Calculated properties

Task: estimate the PET-OMat-S (machine-learned potential) result for ordered GaSb<sub>0.75</sub>P<sub>0.25</sub> (#215).
Answer: mixing energy relative to GaSb and GaP in the F-43m structure 44.76 meV per atom